* In₅GaPAs₅ (#156), neutral arsenic-site vacancy (V(As)) (site 5 of 5), supercell size: 36 atoms: r2SCAN (remark: doubtful: the moment doesn't fit the electron count, so bands are partly filled on this k-mesh) net spin moment of the cell 0.875 μB, largest spin moment on one atom 0.094 μB
* ordered Sn₀.₁₂₅Ge₀.₈₇₅ (#156), neutral germanium-site vacancy (V(Ge)) (site 6 of 7), supercell size: 32 atoms: LDA (remark: doubtful: the moment doesn't fit the electron count, so bands are partly filled on this k-mesh) net spin moment of the cell 0.626 μB, largest spin moment on one atom 0.033 μB
* In₂Si₂₅C₂₇ (#44), intermediate pair configuration: PBE (remark: doubtful: the moment doesn't fit the electron count, so bands are partly filled on this k-mesh) net spin moment of the cell 1.759 μB, largest spin moment on one atom 0.131 μB
* cubic antiperovskite Na₃OCl, selenium at the chlorine position (Se(Cl)), 1 out of 8: r2SCAN net spin moment of the cell 0.999 μB, largest spin moment on one atom 0.136 μB
* PbB2GeO6 (R-3), Zn substitutional on B, 1 of 8 replaced: AM05 (remark: doubtful: a missing or small moment may come from starting with too little spin, or none) net spin moment of the cell 0.000 μB, largest spin moment on one atom 0.000 μB
* MgZnSe2 (P3m1), Ga substituting for Mg, 11.1% Ga: PBE (remark: doubtful) net spin moment of the cell 0.250 μB, largest spin moment on one atom 0.051 μB
* Ba₂CaWO₆ (#87), neutral barium-site vacancy (V(Ba)), supercell size: 30 atoms: LDA net spin moment of the cell 2 μB, largest spin moment on one atom 0.411 μB
* rocksalt KCl, selenium at the chlorine position (Se(Cl)), 1 out of 16: HSE06@PBE net spin moment of the cell 1 μB, largest spin moment on one atom 0.351 μB
* marcasite RuP₂, cobalt at the ruthenium position (Co(Ru)), 25% Co substitution: LDA (remark: doubtful: the moment doesn't fit the electron count, so bands are partly filled on this k-mesh) net spin moment of the cell 0.718 μB, largest spin moment on one atom 0.424 μB
* Ba₂SbI (#156), neutral iodine-site vacancy (V(I)), supercell size: 36 atoms: PBEsol net spin moment of the cell 1.002 μB, largest spin moment on one atom 0.024 μB
* ordered CdSe₀.₂Te₀.₈ (#160), antimony at the tellurium position (Sb(Te)) (site 4 of 4), 25% Sb substitution: PBE (remark: doubtful) net spin moment of the cell 0.168 μB, largest spin moment on one atom 0.053 μB
* MgSiO3 (R3c), neutral Si vacancy, 40-atom cell: PBEsol net spin moment of the cell 4 μB, largest spin moment on one atom 0.369 μB